Computed values

When Cs10Mg7Zn3As10 (C222) is calculated with r2SCAN meta-GGA, the formation energy per atom is -0.75 eV/atom.
We ran r2SCAN meta-GGA on V6O11F (Amm2) and found that its formation energy per atom is -2.71 eV/atom.
When PbCd3Si2O9 (P2_1/c) is calculated with r2SCAN meta-GGA, the formation energy per atom is -1.93 eV/atom.
When Sc4Ag2GaAl (P4/mmm) is calculated with r2SCAN meta-GGA, the formation energy per atom is -0.43 eV/atom.
We ran r2SCAN meta-GGA on Mn6Sc2O9 (P-31m) and found that its formation energy per atom is -2.41 eV/atom.
We ran r2SCAN meta-GGA on PbB2O4 (Pccn) and found that its formation energy per atom is -2.24 eV/atom. In the lab, PbB2O4 (phase not stated) shows a formation enthalpy of -1556 kJ/mol (298 K).
When Sr4Sb2Te (I-42d) is calculated with r2SCAN+rVV10, the formation energy per atom is -1.51 eV/atom.
When TiTa2Sb(PO4)6 (R3) is calculated with r2SCANh, the formation energy per atom is -2.58 eV/atom.
We ran r2SCAN meta-GGA on KRh5P3 (Cmcm) and found that its formation energy per atom is -0.63 eV/atom.
When La3Ag4Sn4 (Immm) is calculated with r2SCAN meta-GGA, the formation energy per atom is -0.65 eV/atom.
When MoCrAl3Si (P2/c) is calculated with r2SCAN meta-GGA, the formation energy per atom is -0.23 eV/atom.
When Hg3(BF4)2F4 (P-3c1) is calculated with HSE06+D3, the formation energy per atom is -2.20 eV/atom.